First-principles data

[r2SCAN] Hf3B3C (No. 63), face: (0 1 0): (010) surface energy (lowest-energy termination) = 2.12 J m⁻²
[r2SCAN] Zr3AlN (No. 63), face: (0 1 0): (010) surface energy (lowest-energy termination) = 2.03 J m⁻², work function of the most stable (010) termination = 3.85 eV
[r2SCAN] MnFeB (No. 12), face: (0 1 0): (010) surface energy (lowest-energy termination) = 2.55 J m⁻²
[PBEsol] Ac4GeTe3 (Cmmm), face: (0 1 0): (010) surface energy (lowest-energy termination) = 0.40 J m⁻², work function of the most stable (010) termination = 2.78 eV